Calculated properties

Task: estimate the r2SCAN result for SrNb(PO4)2 [C2/m, #12].
Answer: electrons per atom (filled shells, Nb 4d) 2.8, band centre from the valence band top (filled shells, Nb 4d) -5.10 eV, electrons per atom (filled shells, P 3p) 1.0, band centre from the valence band top (filled shells, P 3p) -7.84 eV, electrons per atom (filled shells, O 2p) 5.0 and band centre from the valence band top (filled shells, O 2p) -5.63 eV

Q: What does r2SCAN give for Y2Pd4Ga3Sn [P-4m2, #115]?
A: The reflectance (450 nm) is 44 %, the reflectance (550 nm) is 55 %, the reflectance (633 nm) is 62 % and the reflectance (650 nm) is 62 %.

Q: What does HSE06 give for RbTl3Cr2Cl9 [P-3m1, #164]?
A: The theoretical band gap is 0.50 eV.

Q: What does r2SCAN+rVV10 give for RaMgBiH [P3m1, #156]?
A: The electron density of states mass is 0.43 m_e, the effective density of conduction states at 300 K is 7e+18 per cm³, the distance to the next conduction band is 1.31 eV, the hole mass is 0.75 m_e, the hole density of states mass is 1.5 m_e and the effective density of valence states at 300 K is 4.8e+19 per cm³.

Task: estimate the r2SCAN+rVV10 result for Rb2LiPdBr6 [R-3m].
Answer: volume 28.7 Å³/atom

Q: What does HSE06 give for SrErCuTe3 [Cmcm, #63] (remark: 4f levels left out)?
A: The theoretical band gap is 1.21 eV.

Q: What does r2SCAN give for ordered Hf0.5Zr0.5Cu3 [Pmm2, #25]?
A: The energy of formation is -0.13 eV/atom.

Q: What does r2SCAN+rVV10 give for TeSe3O [P1, #1]?
A: The mean electron mass is 1.80 m_e.